Calculated properties

monoclinic PdRhSe$_{2}$I$_{2}$ (#12); r²SCAN+rVV10; calculated VBM–CBM gap 0.16 eV
AgRuF8 (P-1); DFT-PBE; calculated VBM–CBM gap 0.37 eV
Bi6Cd3Te2Cl8 (C2/m); hybrid DFT (HSE06); calculated VBM–CBM gap 1.27 eV
tetragonal CaTiN$_{2}$ (#122); hybrid DFT (HSE06); calculated VBM–CBM gap 3.81 eV
orthorhombic K$_{2}$RhO$_{2}$ (#71); hybrid DFT (HSE06); calculated VBM–CBM gap 1.89 eV
tetragonal Pt$_{3}$Sb (#139); DFT (r2SCAN); calculated VBM–CBM gap 0.00 eV
tetragonal CsCuI$_{2}$ (#119); hybrid DFT (HSE06); calculated VBM–CBM gap 3.27 eV
CoMn2O6 (C2/m); r²SCAN+U; calculated VBM–CBM gap 1.00 eV